With DFT-PBEsol, we obtain for monoclinic ordered GeS0.2Te0.8 (Cm) (+2.4% biaxial strain in the (001) plane) a calculated electronic band gap of 0.25 eV.
With DFT-PBEsol, we obtain for monoclinic CHf3N3Zr (Pm) a calculated electronic band gap of 0.00 eV.
As measured, Al (Fm-3m) at ambient pressure has a band gap of 0 eV (a metal, no gap). With DFT-r2SCAN, we obtain for hcp Al (P63/mmc) (at 4.5 GPa) a calculated electronic band gap of 0.00 eV.
With DFT-PBE, we obtain for monoclinic AgAuPd4Sn4 (Pm) (+4.5% shear strain between [100] and [010]) a calculated electronic band gap of 0.00 eV.
Calculations on orthorhombic ordered In0.5Ga0.5Te (I222) (+1.6% biaxial strain in the (001) plane) with DFT-PBEsol yield a calculated electronic band gap of 0.00 eV.
With HSE06@PBE, we obtain for Sr3Hf2SnO9 (P4/mmm) a calculated electronic band gap of 4.69 eV.
With DFT-PBE, we obtain for a free-standing 2D crystal of Br6GeZn a calculated electronic band gap of 1.46 eV.
Calculations on Ni2NBr (P-4m2) with DFT-PBEsol yield a calculated electronic band gap of 0.00 eV.
Calculations on rhombohedral ordered Sn0.1Ge0.7Si0.2 (R3m) (+2% biaxial strain in the (0001) plane, other dimensions held) with GFN1-xTB (tight binding) yield a calculated electronic band gap of 0.00 eV.
Experiment gives O13V6 (phase not stated) a band gap of 0.12 eV (100 K, insulating phase, approximate, angle-integrated photoemission gap, soft X-ray photoemission). Calculations on monoclinic O13V6 (C2/m) with HSE03 yield a calculated electronic band gap of 0.00 eV.
In experiments on Ba0.5Sr0.5TiO3 (alloy, Pm-3m), the optical gap is 3.2 eV (film, spin-coated at 8000 rpm on Si, annealed at 850 C, Tauc plot from reflectance). Calculations on BaSrTi2O6 (Fm-3m) (+1.5% uniaxial strain along [111]) with DFT-HSE06 yield a calculated electronic band gap of 3.25 eV.
Calculations on cubic ordered Ba0.5Sr0.5F2 (Fd-3m) with HSE06@PBE yield a calculated electronic band gap of 8.47 eV.